Calculated properties

YCu3Sc2S6 (R3) was studied in r²SCAN, where its net spin moment equals 0.00 μB per atom.
Y₃Se₄ (Cmmm) was studied in r²SCAN, where its net spin moment equals 0.00 μB per atom.
HfTaGe₂As₂ (P4mm) was studied in GGA-PBEsol, where its net spin moment equals 0.00 μB per atom.
Within vdW-DF3-opt2, LuS₂ (P2₁/c) is found to have a net spin moment of 0.00 μB per atom.
Within r²SCAN+U, Cu3Ti2Nb2O12 (Pn-3) is found to have a net spin moment of 0.00 μB per atom.
Within GGA-PBEsol, Ca₅Sm₂Rh (Cmcm) (remark: 4f moments left out) is found to have a net spin moment of 0.00 μB per atom.
B1 tantalum(IV) carbide was studied in r²SCAN, where its net spin moment equals 0.00 μB per atom.
Within r²SCAN+rVV10, KPrSnTe3 (P3m1) (remark: 4f moments left out) is found to have a net spin moment of 0.00 μB per atom.
LiLuTi₂O₆ (Pmc2₁) was studied in r²SCAN, where its net spin moment equals 0.00 μB per atom.
Within r²SCAN+U+rVV10, V2OF9 (P-1) is found to have a net spin moment of 0.00 μB per atom.
Within r²SCAN, Sc₂NbB₅ (Cmcm) is found to have a net spin moment of 0.00 μB per atom.
Ra3SiO (Pnma) was studied in r²SCAN, where its net spin moment equals 0.00 μB per atom.
La₃CuO₆ (P2/m) was studied in r²SCAN+U+rVV10, where its net spin moment equals 0.00 μB per atom.
Mg2TiB6 (Pbam) was studied in r²SCAN, where its net spin moment equals 0.00 μB per atom.
Be₇SiN₆ (R-3m) was studied in r²SCAN, where its net spin moment equals 0.00 μB per atom.
Within r²SCAN, LiTi₃O₄ (C2/m) is found to have a net spin moment of 0.00 μB per atom.
Within r²SCAN, ScZrP₂ (P6₃/mmc) is found to have a net spin moment of 0.00 μB per atom.
BaAgN (P4₂/mmc) was studied in r²SCAN+rVV10, where its net spin moment equals 0.00 μB per atom.
Within r²SCAN, RbWSbO6 (Ima2) is found to have a net spin moment of 0.00 μB per atom.
Cs₂Sc(HPO₃)₂Cl (P-3m1) was studied in r²SCAN, where its net spin moment equals 0.00 μB per atom.
Within r²SCAN, Mg3N2 (C2/m) is found to have a net spin moment of 0.00 μB per atom.
Within r²SCAN, Sc₁₂Hf₄N₁₅ (Im-3m) is found to have a net spin moment of 0.00 μB per atom.
Within r²SCAN, MgIn₅Ga (Pbcm) is found to have a net spin moment of 0.00 μB per atom.
CdGeTe3 (R3m) was studied in r²SCAN+D4, where its net spin moment equals 0.00 μB per atom.
YMg₂ (I4/mmm) was studied in r²SCAN, where its net spin moment equals 0.00 μB per atom.
Within r²SCAN+U, LiFe₂CrV₂O₈ (Cm) is found to have a net spin moment of 0.00 μB per atom.
GeSi₃C₄ (I-42m) was studied in r²SCAN, where its net spin moment equals 0.00 μB per atom.
Within r²SCAN, MgNi (Pm-3m) is found to have a net spin moment of 0.10 μB per atom.
Pb₂GaSbSe₅ (Pnma) was studied in r²SCAN, where its net spin moment equals 0.00 μB per atom.
AgHg₂GaS₄ (I-42m) was studied in r²SCAN+rVV10, where its net spin moment equals 0.00 μB per atom.
Within r²SCAN, CaGdTiTaO₇ (Imma) is found to have a net spin moment of 0.00 μB per atom.
Within r²SCAN, pyrochlore Sn₂Ta₂O₇ is found to have a net spin moment of 0.00 μB per atom.